Crystal, Symmetry, System, Theory, Remark, Result
Rb2NaCrF6, "Fm-3m, no. 225", -, DFT-r2SCAN, -, maximum local spin moment 2.549 Bohr magnetons
Hf2TiGeO8, Pmmm, "Nb substituting for Ti, 1 in 4", AM05, doubtful, cell spin magnetic moment 0.479 Bohr magnetons; maximum local spin moment 0.114 Bohr magnetons
Nb3In, "Pm-3n, no. 223", "Nb-site Zn (Zn_{Nb}), 1 in 24", DFT-PBEsol, -, average DOS within approximately ±0.4 eV of the Fermi level 1.083 states/eV per atom
SrPdAuAsBi, "P4/nmm, no. 129", -, DFT-r2SCAN, -, atomic volume 24.1 Å³/atom
RuIrCo4(010) surface, "Amm2, no. 38", 7.8 Å film, DFT-r2SCAN, -, magnetic moment per atom 1.39 Bohr magnetons per atom
CaPd4Ge2, "P42/mnm, no. 136", "Pd-site Li (Li_{Pd}), 1 in 16", MS0, doubtful: it includes the strain energy of another functional's geometry, ΔE_sub 0.27 eV
Ca2Pt4GaSi3, "C222, no. 21", -, DFT-HSE06, -, average DOS within approximately ±0.4 eV of the Fermi level 0.397 states/eV per atom
Sc3RhNi2Sn3, -, "slab cut parallel to the (10-10) plane, about 13 Å thick (on the ordered crystal's own axes), with Hf for the outermost Sc", optB88-vdW, -, average DOS within approximately ±0.2 eV of the Fermi level 0.646 states/eV per atom